When a surface Al atom (bonded to H and 3 N; 0.1 Å above the adsorbate-free surface's top heavy atom) beside reacted SiH3(NiPr2) (split into C6H16NSi (on Al and N) and H (on Al)) on clean AlN(10-10) surface (coverage 1.08 per nm²) is calculated with HSE06 ΔSCF on r2SCAN+rVV10 geometries (remark: its lab check passed, but had no case like this; other products may be lower), the Al 2p3/2 chemical shift referenced to the substrate's own Al 2p3/2 line is 0.58 eV. When a surface Al atom (bonded to 4 O and F, and to O of the adsorbate; 1.7 Å below the adsorbate-free surface's top heavy atom) beside intact adsorbed hexafluoroacetylacetone (enol) on amorphous Al2O3 with a surface fluorine density of 7.2 nm⁻² (coverage 0.90 per nm²) is calculated with r2SCAN ΔSCF on r2SCAN+rVV10 geometries (remark: its lab check passed, but had no case like this; one small patch, and a learned potential made the glass; the surface is metastable, as it has a lower form), the Al 2p3/2 chemical shift referenced to the substrate's own Al 2p3/2 line is 0.74 eV, the initial-state Al 2p3/2 chemical shift referenced to the substrate signal is 0.65 eV and the Al 2p3/2 core-level shift from the substrate line (final-state part only) is 0.09 eV.